When the reaction Ta(CH3)2(NH)Cl* → Ta(CH3)(NH)Cl* + CH3* on N-terminated ε-TaN(10-11) is calculated with harmonic transition-state theory on optB88-vdW//rev-vdW-DF2 (remark: the same calculation in rev-vdW-DF2 missed its lab check on barriers), the log10 of the forward rate coefficient in s⁻¹ at 200 °C is 7.2, the log10 of the forward rate coefficient in s⁻¹ at 300 °C is 8.3, the log10 of the forward rate coefficient in s⁻¹ at 400 °C is 9.1 and the log10(k_rev/s⁻¹) at 300 °C, per site at unit coverages is 1.7.